First-principles data

Formula	Symmetry	Case	Method	Remark	Result
Ba-doped polar orthorhombic Hf₀.₅Zr₀.₅O₂ (Pca2₁) with Ba on 3.12% of cation sites and charge-compensating vacancies on 1.56% of O sites	-	zero external stress, one Zr₁₆Hf₁₅BaO₆₃ SQS supercell, one domain, index 1 for the long axis and 3 for the polar axis, pointing along P relative to fluorite	PBEsol	not checked against measurements	elastic constant C44 83 GPa; elastic constant C55 81 GPa; elastic constant C66 113 GPa
Y-doped wurtzite Zn₀.₆₇Mg₀.₃₃O with Y on 12.5% of cation sites and charge-compensating vacancies on 6.25% of cation sites	-	zero external stress, random alloy modelled by one Zn₂₃Mg₁₆Y₆O₄₈ SQS	PBEsol	not checked against measurements	c-axis longitudinal speed of sound under open-circuit conditions 5.92 km s⁻¹
wurtzite ZnO	-	(0001) film at +2% biaxial strain	LDA	not checked against measurements	static relative permittivity ε_r normal to c at constant strain 9.77; low-frequency dielectric constant for E ∥ c, clamped cell 10.59
amorphous InGaZnO4 (cooled at 3 K/ps)	-	In atom (bonded to 5 O; 3.74 Å from the defect) at interstitial H (charge -1; as H on metal; nearest metals In at 1.7 Å, Zn at 2.5 Å, Ga at 2.7 Å, Ga at 2.7 Å and Ga at 3.6 Å)	LAK on r2SCAN geometries	such values missed their lab check, which had only other elements; a learned potential made the glass; usually not the lowest form at this charge; includes a lasting rearrangement of the glass	¹¹⁵In NQCC (C_Q) 296 MHz
amorphous In-Ga-O with In:Ga = 1:1	-	In atom (bonded to 6 O at 2.02 to 2.44 Å), defect-free, melt-quenched sample 2	LAK on r2SCAN geometries	such values missed their lab check, which had only other elements; a learned potential made the glass	¹¹⁵In NQCC (C_Q) -234 MHz
thermal ALD of Rh on Rh(111) from RhF6, then HI, then H2	-	doses: 10 Pa for 2 s then 100 Pa for 10 s then 100 Pa for 10 s, with 5 s purges	a mean-field microkinetic model on optB88-vdW//rev-vdW-DF2 (worse than guessing on published processes)	this model missed its lab check; saturation is unsure, as dense layers rebuild the surface; the window has gaps	onset temperature of the ALD window in a scan from 50 to 400 °C 75 °C; highest temperature of the ALD window, scanned from 50 to 400 °C 400 °C
gas-phase reaction CH3CCC(CH3)O → CH3C(O)CCCH2 + H	-	-	a collision-limit estimate on ωB97M-V//PBE0-D3(BJ) with Lindemann falloff	not checked against measurements	upper-limit log10 k (k in s⁻¹) at 300 °C with 100 Pa of N₂ as bath gas -17.5
x = 1.75 composition of a-SiOₓ modeled by Si₄₀O₇₀	-	reaction Si-O + NH3 → Si-NH2 + H-O of one molecule with one Si-O bond, for a representative 1.63 Å Si–O bond, attacked Si coordinated by 3 O and 1 Si, leaving O by 2 Si, Si–O–Si angle 144°	PBE0-D3(BJ) on r2SCAN+rVV10 geometries	the same calculation in r2SCAN+rVV10 missed its lab check on reaction energies; the glass is a bond-switching model; other bonds change too	energy of reaction from the separated gas molecule and glass, negative when energetically favored 1.19 eV
pristine surface of amorphous Al₂O₃	-	S atom (in SH; bonded to H, and to Al of the surface) of reacted H2S (split into SH (on Al) and H (on O)), at a coverage of 0.90/nm²	PBEsol ΔSCF on r2SCAN+rVV10 geometries	not checked against measurements; one small patch, and a learned potential made the glass; other products may be lower	S 2p3/2 binding energy shift relative to S bonded to 2 H in gas-phase H₂S -2.50 eV
β-Si₃N₄(0001) surface terminated with 6.0 Si-H and 6.0 NH groups per nm²	-	HfCl4 adsorbed, 1.50 nm² supercell, gas pressure 10 Pa	transition-state theory on r2SCAN+rVV10	not checked against measurements	lg θ_eq for molecular adsorption at 250 °C, with no reactions considered -6.8
the gas-phase dissociative electron attachment e⁻ + MoO(NH2)2 → Mo(NH2)2⁻ + O	-	-	CCSD(T)//ωB97X-D3(BJ)	not checked against measurements; some of this molecule's thresholds have a large triples correction; a ground state's spin is unsure	thermochemical reaction threshold ΔE(0 K) 6.15 eV
gaseous Cu(acac)(PF3)	-	acac: acetylacetonato	PBE0-D3(BJ)	-	d_Cu-O (central atom-ligand bond) 1.921 angstrom; d_Cu-P (central atom-ligand bond) 2.063 angstrom; IAO atomic charge at the Cu centre 0.70 e; q_Bader(Cu), central atom 0.65 e
surface decomposition of Mo(CH₃NCH₂)* to Mo* + CH₃NCH₂* over Mo(110)	-	-	harmonic transition-state theory on optB88-vdW//rev-vdW-DF2	the same calculation in rev-vdW-DF2 missed its lab check on barriers	log10 of the rate constant of the forward reaction in s⁻¹ at 200 °C 8.2; log10 of the rate constant of the forward reaction in s⁻¹ at 300 °C 9.1; log10 of the rate constant of the forward reaction in s⁻¹ at 400 °C 9.7; log10 of the site-normalized backward rate constant in s⁻¹ at unit coverages, 300 °C 7.1
Cu(111) (clean surface)	-	H2 adsorbed on a full inhibitor layer of pyrrole (bound by pyrrole → C4H4N* + ½ H2; 4.0 per nm²), cell footprint 1.48 nm²	r2SCAN+rVV10	this method missed its lab check on layers' densities and losses	adsorption energy of the intact molecule, negative when bound -0.06 eV
dissociation of adsorbed CH₂NH₂ into adsorbed CH₂NH and H on Si/Ti-terminated C54 TiSi₂(131) (a < b < c setting)	-	-	r2SCAN+rVV10//rev-vdW-DF2	the same calculation in rev-vdW-DF2 missed its lab check	reaction barrier measured from the adsorbed reactant 1.01 eV
bare Ru(0001) slab	-	surface Ru atom (bonded to 9 Ru, and to Ti and I of the adsorbate; level with the adsorbate-free surface's top heavy atom; one of 3 alike) beside reacted TiI4 (split into I3Ti (on Ru) and I (on Ru)), at a coverage of 0.99/nm²	r2SCAN ΔSCF on r2SCAN+rVV10 geometries	its lab check passed, but had no case like this; other products may be lower	Fermi-referenced Ru 3d5/2 XPS binding energy calibrated to a single measured peak 279.69 eV; E_B(Ru 3d5/2) − E_B(substrate Ru 3d5/2) -0.30 eV; Ru 3d5/2 core-level shift excluding final-state screening, relative to the same line of the substrate -0.33 eV; final-state relaxation term in BE(Ru 3d5/2) − BE(substrate Ru 3d5/2) 0.03 eV
the reaction C2H5* → C2H4* + H* on Si-terminated Mo3Si(110)	-	-	RPBE//rev-vdW-DF2	not checked against measurements	reaction energy with each species adsorbed separately 0.97 eV
an O vacancy with 2 N in place of 2 O beside it near the interface of amorphous Al2O3 on amorphous InGaZnO4	-	0.4 Å into the amorphous Al2O3 from interface 2	HSE06	one site in one model	total spin magnetization in charge state +3 1 μB; Hirshfeld spin on the main spin-bearing atom, N, q = +3 0.51 μB
the aqueous cleavage of the Si-C bond of SiF3-CH(SiH3)2 (a cluster model of SiC or SiCO) by water	-	3 further explicit waters, in pure water, associative path	r2SCAN-D4/SMD//B3LYP-D4	this method missed its lab check	free energy of the pre-reaction complex with respect to the isolated reactants at 25 °C 19.0 kJ/mol; Gibbs energy of the first transition state relative to the separated reactants (2 Si-O bonds form, 25 °C) 68.5 kJ/mol; free energy ΔG of the reaction intermediate referenced to infinitely separated reactants (adduct, 25 °C) 35.2 kJ/mol; free energy of the second transition state (Si–C bond breaking and hydrogen transfer) relative to the isolated reactants at 25 °C 127.5 kJ/mol; G_rel of the product complex (25 °C, reference: infinitely separated reactants) -61.3 kJ/mol
unsupported (110) nanosheet comprising 8 cationic layers of orthorhombic Pca21-HfO₂	-	bulk P along [001], NH₃ surface density of 3 per 36 Å² on each of the two faces	one-shot HSE06 on r2SCAN+rVV10 orbitals and geometries	not checked against measurements	E_surf (mean of both faces, relative to the crystal and free NH3 at 0 K) 0.33 J/m^2; energy above the monoclinic bulk (space group P21/c), with NH₃ referenced to the free molecule at 0 K 166.0 meV per cation; relative energy of the parent bulk polymorph, referenced to bulk monoclinic P21/c 71.9 meV per cation; total-energy change on adsorption per NH₃ added to the pristine slab (negative if stabilizing) -1.018 eV
initially clean NiSi(010) (Pnma setting, b the shortest axis) after adsorption of 3.5 I/nm²	-	removal of one surface atom as NiI2(g), simulation cell with a 1.13 nm² cross-section parallel to the surface	rev-vdW-DF2//r2SCAN+rVV10	not checked against measurements; a rebuilt layer, which a real surface needn't reach; an upper bound; the starting surface has a lower form	lowest removal energy found among the sites, with any ligands supplied by the surface 5.06 eV
gaseous ZnEt(NEt2)	-	name: (diethylamido)(ethyl)zinc	B2GP-PLYP-D3(BJ)//ωB97X-D3(BJ)	not checked against measurements; the ion is at best metastable	EA_adiab -0.43 eV; anion vertical electron detachment energy (VEDE) 0.60 eV
tetragonal (P42/nmc) Hf0.5Zr0.5O2 with In on 12.5% of the cation sites and Nb on 12.5% of the cation sites	-	stress-free, one quasi-random Hf12Zr12In4Nb4O64 cell	r2SCAN+rVV10	-	CN_eff(In) 6.0; average first-shell bond length of In 2.176 angstrom; CN_eff(Hf) 6.4; average first-shell bond length of Hf 2.130 angstrom; CN_eff(Zr) 6.4; average first-shell bond length of Zr 2.140 angstrom
GaSb	F-43m	intrinsic stacking fault on (111), under 3% compressive strain along the plane's normal, counting the work against that constant stress	PBEsol on r2SCAN geometries	-	electron potential energy discontinuity at the fault, positive if higher on the cation-face side -0.018 eV